Computed values

## substitution of H2O in [AuCl(H2O)3]²⁺ by Cl⁻ to give [AuCl2(H2O)2]⁺ in water
r2SCAN-D4/SMD//B3LYP-D4 with no outer waters results
remark: the same calculation in ωB97M-V/SMD missed its lab check; the method's mean absolute error on like measurements is 8.8 log units
log10 of the binding constant at 25 °C: 26.1

## complexation equilibrium [Co(H2O)6]²⁺ + C6H5O⁻ ⇌ [Co(C6H5O)(H2O)5]⁺ + H2O in water, ligand, in any protonation state: phenolate
PBE0-D3(BJ)/SMD//B3LYP-D4 with no outer waters results
remark: the same calculation in ωB97M-V/SMD missed its lab check; the method's mean absolute error on like measurements is 8.8 log units
log10 of the binding constant at 25 °C: 8.8

## C3H2O4²⁻ coordination to aqueous [Ru(C3H2O4)(H2O)4]⁺ forming [Ru(C3H2O4)2(H2O)2]⁻ with loss of 2 H2O, ligand, in any protonation state: malonate
r2SCAN-D4/SMD//B3LYP-D4 with 12 explicit outer waters results
remark: the same calculation in ωB97M-V/SMD missed its lab check; the method's mean absolute error on like measurements is 1.9 log units
log10 of the binding constant at 25 °C: 6.4

## aqueous complexation reaction [Al(H2O)6]³⁺ + Br⁻ = [AlBr(H2O)5]²⁺ + H2O
LC-ωPBE-D3(BJ)/SMD//B3LYP-D4 with no outer waters results
remark: the same calculation in ωB97M-V/SMD missed its lab check; the method's mean absolute error on like measurements is 8.8 log units
log10 of the binding constant at 25 °C: 3.4

## conversion of [Co(H2O)6]²⁺ to the neutral complex [Co(SO4)(H2O)5] in aqueous solution by uptake of SO4²⁻ and loss of H2O, ligand, in any protonation state: sulfate
r2SCAN-D4/SMD//B3LYP-D4 with no outer waters results
remark: the same calculation in ωB97M-V/SMD missed its lab check; the method's mean absolute error on like measurements is 8.8 log units
log10 of the binding constant at 25 °C: 11.8

## aqueous binding of CO3²⁻ to [Cu(H2O)6]²⁺ yielding [Cu(CO3)(H2O)4] + 2 H2O, ligand, in any protonation state: carbonate
ωB97M-V/C-PCM//B3LYP-D4 with no outer waters results
remark: the same calculation in ωB97M-V/SMD missed its lab check
log10 of the binding constant at 25 °C: 33.1

## complexation equilibrium [Ni(H2O)6]²⁺ + CH3S⁻ ⇌ [Ni(CH3S)(H2O)5]⁺ + H2O in water, ligand, in any protonation state: methanethiolate
PBE0-D3(BJ)/SMD//B3LYP-D4 with 12 explicit outer waters results
remark: the same calculation in ωB97M-V/SMD missed its lab check; the method's mean absolute error on like measurements is 2.2 log units; a structure keeps a stray imaginary mode
log10 of the binding constant at 25 °C: 7.3

## complexation equilibrium [Fe(H2O)6]²⁺ + C3H3N2⁻ ⇌ [Fe(C3H4N2)(OH)(H2O)4]⁺ + H2O in water, ligand, in any protonation state: pyrazole
LC-ωPBE-D3(BJ)/SMD//B3LYP-D4 with no outer waters results
remark: the same calculation in ωB97M-V/SMD missed its lab check; the method's mean absolute error on like measurements is 8.8 log units
log10 of the binding constant at 25 °C: 15.5

## aqueous binding of C4H5NO4²⁻ to [Ni(H2O)6]²⁺ yielding [Ni(C4H5NO4)(H2O)3] + 3 H2O, ligand, in any protonation state: L-aspartate
ωB97M-V/SMD//B3LYP-D4 with no outer waters results
remark: this method missed its lab check; the method's mean absolute error on like measurements is 8.1 log units
log10 of the binding constant at 25 °C: 22.6
standard Gibbs energy of reaction at 25 °C: -129.1 kJ/mol

## [Cu(C2H7NO)(H2O)4]²⁺ + C2H7NO = [Cu(C2H7NO)2(H2O)2]²⁺ + 2 H2O (aqueous), ligand, in any protonation state: ethanolamine
ωB97M-V/SMD//B3LYP-D4 with 12 explicit outer waters results
remark: this method missed its lab check; the method's mean absolute error on like measurements is 1.8 log units
log10 of the binding constant at 25 °C: 6.6
standard Gibbs energy of reaction at 25 °C: -37.6 kJ/mol

## the aqueous equilibrium [Zn(H2O)6]²⁺ + CH4N2S ⇌ [Zn(CH4N2S)(H2O)5]²⁺ + H2O, ligand, in any protonation state: thiourea
ωB97M-V/SMD//B3LYP-D4 with 12 explicit outer waters plus a DLPNO-CCSD(T) correction found without them results
remark: the same calculation in ωB97M-V/SMD missed its lab check; the method's mean absolute error on like measurements is 2.3 log units; a structure keeps a stray imaginary mode
log10 of the binding constant at 25 °C: -1.3

## complexation equilibrium [Cu(H2O)6]²⁺ + H2PO2⁻ ⇌ [Cu(H2PO2)(H2O)5]⁺ + H2O in water, ligand, in any protonation state: hypophosphite
LC-ωPBE-D3(BJ)/SMD//B3LYP-D4 with no outer waters results
remark: the same calculation in ωB97M-V/SMD missed its lab check; the method's mean absolute error on like measurements is 8.8 log units
log10 of the binding constant at 25 °C: 8.9